| crystal | symmetry | case | theory | remark | result |
|---|---|---|---|---|---|
| diamond cubic Si | Fd-3m | Cu on Si's site, charge 0, spin 1/2, about Cs symmetry, nucleus: Si with 4 Si at 2.36 to 2.37 Å, 4.46 Å from the atom with the most spin, mean of 2 alike | PBEsol on HSE06 geometries | not the lowest state that a search found; not HSE06's ground state; a mean over unlike nuclei or directions; may be spin-contaminated; sensitive to the k-mesh | N↑ − N↓ in the atom's Voronoi cell 0.018 electrons |
| 4H-SiC | - | As–vacancy complex (As<sub>Si</sub>–V<sub>Si</sub>), 4H polytype, charge -1, spin 1, on the quasi-cubic site of Si and the quasi-cubic site of Si, about C1 symmetry, nucleus: Si with 4 C at 1.84 to 1.90 Å, 1.84 Å from the atom with the most spin | DD-PBE0 on HSE06 geometries | - | N↑ − N↓ in the atom's Voronoi cell 0.018 electrons |
| β-Si3N4 | P63/m | C on Si's site next to a vacancy of N, charge 0, spin 1/2, on the N site with 3 Si at a mean 1.73 Å, about Cs symmetry, nucleus: Si with 4 N at 1.72 to 1.76 Å, 2.83 Å from the atom with the most spin, mean of 2 alike | HSE06 hybrid DFT | - | N↑ − N↓ in the atom's Voronoi cell 0.017 electrons; s-projected spin magnetization within the atom's PAW sphere 0.004 electrons; l = 1 component of the spin population in the atom's PAW sphere 0.005 electrons; d-orbital spin population in the atom's PAW sphere 0.004 electrons |
| low quartz (SiO<sub>2</sub>) | - | F–Sn complex (F<sub>O</sub>–Sn<sub>Si</sub>), charge 0, spin 1/2, about C1 symmetry, nucleus: Sn with 3 O at 1.93 to 1.97 Å, part of the defect and with the most spin | DD-PBE0 on HSE06 geometries | - | N↑ − N↓ in the atom's Voronoi cell 0.522 electrons |
| monoclinic HfO2 | P21/c | interstitial Mo, charge +2, spin 1, about Ci symmetry, nucleus: Hf with 7 O at 2.03 to 2.25 Å, 3.3 Å from the atom with the most spin, mean of 2 alike | r²SCAN on HSE06 geometries | the ground state is unsure | N↑ − N↓ in the atom's Voronoi cell 0.000 electrons |